{"formula": "germanium (110) with a ScRh overlayer", "xc": "r2SCAN with HSE06 band edges", "remark": "this method failed its lab check", "barrier height Φ_Bn [eV]": 0.35, "barrier height Φ_Bp [eV]": 0.30}
{"formula": "Ga2AsSb (001) with a Pd5In3 overlayer", "xc": "r2SCAN with HSE06 band edges", "remark": "this method failed its lab check", "barrier height Φ_Bn [eV]": 0.14, "barrier height Φ_Bp [eV]": 0.27}